DFT results

DFT (LDA) gives C2 Pb1 Si1 [P-4m2] a mean atomic volume of 13 A^3/atom.
DFT (PBEsol) gives a 2D sheet of S1 Te1 Ti1 (+1% biaxial strain in its plane) (remark: doubtful) an E_vac − EF of 5.1 eV.
DFT (PBE) predicts that Al2 La1 O6 Y1 [R32] (-1% biaxial strain in the (0001) plane) has a min. optical phonon freq. at Γ (imag. as negative) of -93.83 cm⁻¹, an average high-frequency dielectric constant of 4.465, a directionally averaged long-wavelength refractive index of 2.113 and a refractive index difference ne − no of -0.032.
PET-OMAD-S (machine-learned potential) gives Hf1 O5 W1 [Pm] a mean atomic volume of 14 A^3/atom.
DFT (r2SCAN) predicts that SrCaTa2O6 [Imm2] (-3.6% biaxial strain in the (001) plane, other dimensions held) has a near-Fermi-level density of states (DOS, window half-width ≈ 0.2 eV) of 0.271 states/eV per atom and a direction-averaged in-plane stress σip (positive for tension) of -16.87 GPa.
DFT (PBEsol) gives InGaAl2O6 [Cm] a length of lattice vector a of 12.25 Å, a unit-cell edge length b of 3.047 Å, a lattice parameter c of 5.914 Å, a mass per unit volume of 5.165 g cm⁻³, a nearest-neighbor distance averaged over all atoms of 1.861 Å and an angle β between the conventional lattice vectors a and c of 103.1 deg.
PBE+U gives Sr2LaCo3O7 [P2] a ΔEf of -2.3 eV/atom.
DFT (PBE) predicts that Sn2SbIn [Fm-3m] has a min. optical phonon freq. at Γ (imag. as negative) of 57.48 cm⁻¹.
DFT (PBEsol) gives a 2D sheet of Nb1 S8 W3 (+1.2% uniaxial strain along a shortest lattice vector) an E_vac − EF of 5.8 eV.
DFT (PBEsol) predicts that ordered Hf0.5Ti0.5O2 [I-4m2] (at 10 GPa) has a mean atomic volume of 12 A^3/atom.
PBE+U predicts that O6 S1 Sr2 V1 [P-1] has a mean atomic volume of 12 A^3/atom.
DFT (PBE) gives NiPd3Ge4 [Pm] (+2.4% biaxial strain in the (001) plane, other dimensions held) a computed VBM–CBM gap of 0.0 eV.
DFT (PBE) predicts that ordered Si2.5Ge0.5C2 [I-4] (remark: doubtful) has an average high-frequency dielectric constant of 9.725 and a directionally averaged long-wavelength refractive index of 3.118.
SevenNet-0 (machine-learned potential) gives TaNb3O8 [Cmmm] a mean atomic volume of 12 A^3/atom.
r²SCAN+rVV10 gives C1 Mo3 [Cmcm] (at 6 GPa) a near-Fermi-level density of states (DOS, window half-width ≈ 0.2 eV) of 0.584 states/eV per atom.
DFT (LDA) gives ordered W0.5Mo0.5Se2 [P-6m2] (+3.6% biaxial strain in the (0001) plane) a mean atomic volume of 20 A^3/atom.